First-principles data

## MgAg2GeS4 [Pmn21]
DFT (PBEsol) results
calculated widest gap near the Fermi level: 0.945 eV
calculated gap between filled and empty levels: 0.945 eV

## Cu2CdSnSSe3 [Cm], As substituting for Se (site 2 of 2), 1 in 12
hybrid DFT (HSE06) results
calculated widest gap near the Fermi level: 0.541 eV
calculated gap between filled and empty levels: 0.000 eV